DFT results

AM05 gives the (010) surface plane of InAuPt₂La₃Mg₂ (Amm2) (thickness t = 6.6 Å) a work function Φ of 2.10 eV.